[DFT (PBEsol)] Cu₂SiO₄ [I4̄2d], -0.8% isotropic strain within the (001) plane: lowest optical-branch frequency at the BZ center (negative for an imaginary mode) = 96.94 cm^-1
[r2SCAN+rVV10] Cd3GeI8 [R-3m], -0.5% biaxial strain in the (0001) plane: lowest optical-branch frequency at the BZ center (negative for an imaginary mode) = 38.71 cm^-1
[DFT-LDA] anti-CdI2-type dititanium oxide [P3̄m1], -1% axial strain in the [11̄00] direction: lowest optical-branch frequency at the BZ center (negative for an imaginary mode) = 161.8 cm^-1
[PET-OMat-S (machine-learned potential)] LuIn2GaO6 [P-6m2]: lowest optical-branch frequency at the BZ center (negative for an imaginary mode) = 61.22 cm^-1
[DFT (PBEsol)] MoCo [Pmma]: lowest optical-branch frequency at the BZ center (negative for an imaginary mode) = 97.34 cm^-1
[r2SCAN+D3(BJ)-ATM] SnCa₃Sr₃S₈ [R3̄m]: lowest optical-branch frequency at the BZ center (negative for an imaginary mode) = 73.83 cm^-1, ε∞ (isotropic average) = 4.540, static refractive index n(0) averaged over directions = 2.131
[DFT (PBEsol)] WMoAgCs₃O₈ [P3m1]: lowest optical-branch frequency at the BZ center (negative for an imaginary mode) = 30.29 cm^-1, ε∞ (isotropic average) = 3.359, static refractive index n(0) averaged over directions = 1.833, birefringence (ne − no) = 0.003
[HSE06 hybrid DFT] Zn₂Pd₂Ca [I4/mmm]: lowest optical-branch frequency at the BZ center (negative for an imaginary mode) = 75.58 cm^-1